Calculated properties

According to r2SCAN+rVV10, the reaction SiH2* → SiH* + H* (decomposition of an adsorbed fragment; the group's H moves to a surface Ge atom that is bonded to its site) bridging neighbouring atoms of two dimers in one row (Ge and Ge) on otherwise clean Si(001)-(2×1) with all first-layer atoms being Ge (surface supercell of 2.36 nm²) (remark: not checked against measurements; the reference surface relaxed to a lower form) has a reaction energy ΔE of 0.40 eV and a ΔEr (product at best site found) of -0.28 eV. According to optB88-vdW//rev-vdW-DF2, the bond scission of adsorbed BHF2 that gives BF2* and H* on molybdenum (110) (remark: not checked against measurements) has a reaction energy at infinite separation of the adsorbed species of 0.01 eV. According to rev-vdW-DF2//r2SCAN+rVV10, the reaction O-Co(C5H5)* + H2O → O-Co(OH)* + CpH (co-reactant's ligand exchange; following O-H* + CoCp2 → O-Co(C5H5)* + CpH; the grafted Co is bonded to one O and one OH of the surface) on silanol-terminated SiO2(101) in the α-cristobalite structure, αOH = 4.9 OH/nm² (single silanols only) (surface supercell of 1.63 nm²) (remark: not checked against measurements; the reference surface isn't in its lowest form; the reference surface relaxed to a lower form) has an E(separated products) − E(separated reactants) of 0.82 eV, an energy of reaction from isolated reactants to isolated products, at the best site identified of 0.61 eV, an energy of the adsorbed products relative to the separated reactants, before desorption of -0.06 eV and an energy of desorption of the gaseous product of 0.88 eV. According to r2SCAN+rVV10, the reaction O-[C3H9Si]* + MoCl5 → O-MoCl4* + [C3H9Si]Cl at a full inhibitor layer of (dimethylamino)trimethylsilane (bound by SiMe3(NMe2) + H* → SiC3H9* + C2H7N; 3.4 per nm²), less one molecule per cell, on amorphous TiO2 with 4.1 OH per nm² (1.46 nm² cell) (remark: not checked against measurements; one patch of a glass that a learned potential made) has a ΔE_rxn (separated reactants → adsorbed products) of -1.21 eV. At the r2SCAN+rVV10//rev-vdW-DF2 level, the elementary step cyclo-CH(O)CHCHCHCH* → (Cp)* + O* over Ir(211) (remark: not checked against measurements) shows a reaction energy at infinite separation of the adsorbed species of -0.93 eV. At the RPBE//rev-vdW-DF2 level, the reaction Ru(acac)2(CO)* → Ru(acac)2* + CO* on Ru(10-11) (acac: acetylacetonate) (remark: this method puts whole depositions too far uphill) shows a reaction energy at infinite separation of the adsorbed species of 0.00 eV. At the r2SCAN+rVV10//rev-vdW-DF2 level, the reaction Ta(CH3)2Cl* → Ta(CH3)2* + Cl* on Si-terminated TaSi2(10-12) (remark: this method puts whole depositions too far uphill; the surface itself rearranges) shows a reaction energy at infinite separation of the adsorbed species of 0.25 eV. At the r2SCAN+rVV10//rev-vdW-DF2 level, the surface reaction SiH2CH2CHCH2_ads → CH2CHCH2_ads + SiH2_ads on CoSi2(111), Si termination (remark: not checked against measurements) shows a reaction energy at infinite separation of the adsorbed species of -0.09 eV. At the r2SCAN+rVV10//rev-vdW-DF2 level, SiICH3* decomposition to CH3* + SiI* on an Si-terminated PtSi(011) slab with axes labelled so that b < a < c (remark: not checked against measurements) shows a reaction energy at infinite separation of the adsorbed species of -0.46 eV. According to rev-vdW-DF2, the elementary step (CH3)3CNH2* + * → (CH3)3CNH* + H* on tetragonal MoSi2(112) with Si termination (remark: not checked against measurements) has a reaction energy at infinite separation of the adsorbed species of -0.36 eV. According to optB88-vdW//r2SCAN+rVV10, the reaction Ru(tmm)(CO)3 → Ru(tmm)(CO)2* + CO* (Ru(tmm)(CO)3 = tricarbonyl(trimethylenemethane)ruthenium) at a full inhibitor layer of trichloro(propyl)silane (bound by Si(nPr)Cl3 → SiC3H7Cl2* + Cl*; 1.7 per nm²), less one molecule per cell, on bare TiN(100) (1.78 nm² cell) (remark: not checked against measurements; its electronic state is in doubt) has a ΔE_rxn (separated reactants → adsorbed products) of -0.90 eV. According to rev-vdW-DF2//r2SCAN+rVV10, the reaction O-H* + AlMe2Cl → O-AlMeCl* + CH4 (first ligand exchange) on amorphous Ta2O5 with 4.7 OH per nm² (1.27 nm² cell) (remark: not checked against measurements; one patch of a glass that a learned potential made) has an E(separated products) − E(separated reactants) of -2.81 eV, an energy of reaction from isolated reactants to isolated products, at the best site identified of -3.21 eV and an energy of the adsorbed products relative to the separated reactants, before desorption of -2.16 eV.